Computed values

Formula; Symmetry; Method; Result
TbSb (terbium antimonide); Fm-3m; r²SCAN; "ratio of the second-largest to the largest principal plasma energy 1; α_sol (flat surface) 60 %; visible light transmission (VLT) at 10 nm film thickness 36 %; plasmonic quality factor −ε_1/ε_2 at 633 nm 0.00; reflectance at 633 nm 39 %; 633 nm reflectivity contrast between light polarizations 0 points"
LiY3Te4; I4/mmm; PBEsol; magnetic moment per atom 0.0 μB per atom
Ge1 O6 Sr1 Te1; P312; HSE06; ΔH_f -1.8 eV atom⁻¹
breyite (CaSiO3); P-1; r²SCAN; "rigidity modulus 43 GPa; elastic modulus (E) 110 GPa"
Sn1 V3(211) surface; Pm-3n; r²SCAN; E_vac − E_F 4.2 eV
SnGeO4; I-4; r2SCAN+rVV10; "CB to CB+1 separation ΔE at the CBM k-point 4.99 eV; minimum splitting between the top two valence bands near the VBM 0.00 eV; minimum eigenvalue of the hole effective-mass tensor 7.08 m_0; largest principal effective mass of holes 9.68 m_0; depth of the highest opposite-spin valence state below the valence band maximum 0.00 eV; splitting between the top two valence bands at the VBM 0.21 eV"
ZnBeTe2; P-4m2; Boltzmann equation in r2SCAN+rVV10; "ratio of coherence conductivity κ_c to total lattice thermal conductivity κ_L at 300 K (BTE with the r2SCAN functional) 0.19 %; κ_ph anisotropy ratio (max/min, 300 K, r2SCAN-BTE) 1.20; smallest principal value of the lattice thermal conductivity tensor at 300 K from the Boltzmann transport equation with r²SCAN 18.86 W/(m·K); mean ratio of phonon line width to phonon frequency at 300 K (DFT-BTE, r2SCAN) 0.50 %; average κ_L at 300 K (BTE, r2SCAN) 21.38 W/(m·K)"
Ge1 Mg3 O5; P6_3mc; HSE06; calculated minimum direct band gap 3.00 eV